| Crystal | Symmetry | Case | Theory | Remark | Result |
|---|---|---|---|---|---|
| monoclinic HfO2 | P21/c | W on Hf's site next to a vacancy of Hf, net spin 2 μB at charge +2 and 1 μB at charge +1 | r2SCAN meta-GGA | the same atoms are lower as another defect; the pair isn't bound at some charges; from an extrapolated curve; such barriers missed their lab check, and real ones can be far lower | classical barrier for electron capture at charge state +2 (configuration-coordinate diagram) 1.97 eV; Marcus electron-capture barrier, q = +2 1.89 eV |
| monoclinic zirconium(IV) oxide | P2_1/c, No. 14 | As_O, on the O site with 3 Zr neighbours at a mean 2.09 Å, net spin 1 μB at charge +6 and 0 μB at charge +5, in a metastable form at charge +5 | HISS | it has rearranged away from the named sites; one charge is never the lowest (negative U); an unsure charge correction; such barriers missed their lab check, and real ones can be far lower | classical barrier for electron capture at charge state +6 (configuration-coordinate diagram) 1.80 eV; Marcus electron-capture barrier, q = +6 1.40 eV |
| periclase (magnesium monoxide) | - | Sc_Mg, net spin 0 μB at charge +1 and 1 μB at charge 0 | DD-r²SCAN | the carrier changes its orbital on the way; from an extrapolated curve; such barriers missed their lab check, and real ones can be far lower | classical barrier for electron capture at charge state +1 (configuration-coordinate diagram) 0.00 eV |
| hafnium zirconate (HfZrO4) | Pc, No. 7 | H_i–Mg_Hf pair, net spin 1 μB at charge 0 and 0 μB at charge -1, in a metastable form at charge 0 | r2SCAN meta-GGA | one charge is never the lowest (negative U); the host also self-traps holes; from an extrapolated curve; such barriers missed their lab check, and real ones can be far lower | classical thermal barrier for hole capture from the 1D configuration-coordinate model, starting charge state -1 0.24 eV; Marcus-theory energy barrier to hole capture, initial charge -1 0.28 eV |
| alpha-gallium mononitride | - | Ta_i, net spin 1 μB at charge +4 and 0 μB at charge +3, in a metastable form at charge +3 | HISS | the same atoms are lower as another defect; an unsure charge correction; such barriers missed their lab check, and real ones can be far lower | classical barrier for electron capture at charge state +4 (configuration-coordinate diagram) 1.41 eV; Marcus electron-capture barrier, q = +4 0.14 eV; classical thermal barrier for hole capture from the 1D configuration-coordinate model, starting charge state +3 0.00 eV; Marcus-theory energy barrier to hole capture, initial charge +3 0.03 eV |
| w-aluminium nitride | - | V_N–B_Al pair, net spin 0 μB at charge +1 and 1 μB at charge 0 | r2SCAN meta-GGA | such barriers missed their lab check, and real ones can be far lower | classical barrier for electron capture at charge state +1 (configuration-coordinate diagram) 0.02 eV; Marcus electron-capture barrier, q = +1 0.00 eV |
| InGaZnO4 | P2/m | W on In's site next to interstitial O, with its cations ordered, on the In site with 6 O neighbours at a mean 2.19 Å, net spin 0 μB at charge +3 and 1 μB at charge +2, in a metastable form at charge +2 | HISS | one charge is never the lowest (negative U); such barriers missed their lab check, and real ones can be far lower | classical barrier for electron capture at charge state +3 (configuration-coordinate diagram) 0.04 eV; Marcus electron-capture barrier, q = +3 0.05 eV; classical thermal barrier for hole capture from the 1D configuration-coordinate model, starting charge state +2 0.63 eV; Marcus-theory energy barrier to hole capture, initial charge +2 0.49 eV |
| 4H-carborundum | - | S_C–Ge_Si pair, on the hexagonal site of C and the hexagonal site of Si, net spin 1 μB at charge +1 and 0 μB at charge 0 | DD-r²SCAN | the pair isn't bound at some charges; such barriers missed their lab check, and real ones can be far lower | classical barrier for electron capture at charge state +1 (configuration-coordinate diagram) 0.03 eV; Marcus electron-capture barrier, q = +1 0.00 eV |